First-principles data

Compound & Symmetry & Method & Result \\
\hline
TiRhGe & No. 62 & r²SCAN & principal EFG component V$_{zz}$ at the Ge site 2.52 ×10²¹ V/m²; quadrupole asymmetry parameter for germanium 0.12; modulus of the germanium nuclear quadrupole coupling e²Qq/h 11.9 MHz; highest ν$_{NQR}$(Ge) 1.98 MHz \\
BiTiRuO$_{6}$ & No. 149 & r²SCAN & principal EFG component V$_{zz}$ at the O site 5.97 ×10²¹ V/m²; quadrupole asymmetry parameter for oxygen 0.57; modulus of the oxygen nuclear quadrupole coupling e²Qq/h 3.69 MHz; highest ν$_{NQR}$(O) 1.05 MHz \\
SrY$_{2}$In$_{2}$ & No. 127 & r²SCAN & principal EFG component V$_{zz}$ at the In site -15.7 ×10²¹ V/m²; quadrupole asymmetry parameter for indium 0.49; modulus of the indium nuclear quadrupole coupling e²Qq/h 294 MHz; highest ν$_{NQR}$(In) 48.0 MHz \\
Y$_{3}$ZnAl$_{3}$Sn$_{2}$ & No. 189 & r²SCAN & principal EFG component V$_{zz}$ at the Y site 2.08 ×10²¹ V/m²; quadrupole asymmetry parameter for yttrium 0.32; principal EFG component V$_{zz}$ at the Zn site -1.41 ×10²¹ V/m²; quadrupole asymmetry parameter for zinc 0.00; modulus of the zinc nuclear quadrupole coupling e²Qq/h 4.17 MHz; highest ν$_{NQR}$(Zn) 1.25 MHz \\
Eu2NiPdGa4 & Amm2 & r²SCAN & principal EFG component V$_{zz}$ at the Ni site -2.78 ×10²¹ V/m²; quadrupole asymmetry parameter for nickel 0.20; modulus of the nickel nuclear quadrupole coupling e²Qq/h 10.9 MHz; highest ν$_{NQR}$(Ni) 5.49 MHz; principal EFG component V$_{zz}$ at the Pd site 6.49 ×10²¹ V/m²; quadrupole asymmetry parameter for palladium 0.03 \\
BiZnO$_{2}$F & No. 99 & r²SCAN & principal EFG component V$_{zz}$ at the Bi site -32.9 ×10²¹ V/m²; quadrupole asymmetry parameter for bismuth 0.00; modulus of the bismuth nuclear quadrupole coupling e²Qq/h 336 MHz; highest ν$_{NQR}$(Bi) 55.9 MHz; principal EFG component V$_{zz}$ at the Zn site 3.01 ×10²¹ V/m²; quadrupole asymmetry parameter for zinc 0.00 \\
Yb2ZnOsO6 & C2/m & r²SCAN & principal EFG component V$_{zz}$ at the Zn site 4.66 ×10²¹ V/m²; quadrupole asymmetry parameter for zinc 0.37; modulus of the zinc nuclear quadrupole coupling e²Qq/h 13.7 MHz; highest ν$_{NQR}$(Zn) 4.02 MHz \\
Li$_{3}$Eu$_{2}$NbN$_{4}$ & No. 15 & r²SCAN & principal EFG component V$_{zz}$ at the Eu site 22.6 ×10²¹ V/m²; quadrupole asymmetry parameter for europium 0.53; modulus of the europium nuclear quadrupole coupling e²Qq/h 494 MHz; highest ν$_{NQR}$(Eu) 141 MHz; principal EFG component V$_{zz}$ at the Nb site 5.27 ×10²¹ V/m²; quadrupole asymmetry parameter for niobium 0.14 \\